Calculated properties

At the DFT (PBEsol) level, tetragonal BaVNiAs2 in I-4m2, No. 119 shows an E_form of -0.8 eV per atom.
According to HSE06 hybrid DFT, GaAl2BP4 in Pm has a cell volume per atom of 18 Å3/atom.
At the HISS level, tetragonal ScNi2Si2 in I4/mmm, No. 139 shows a cell volume per atom of 14 Å3/atom.
According to HSE06 hybrid DFT, monoclinic ordered Hf0.5Zr0.5MoN2 in P2/m, No. 10 has a density of states within about 0.2 eV of the Fermi energy of 0.210 states/eV per atom.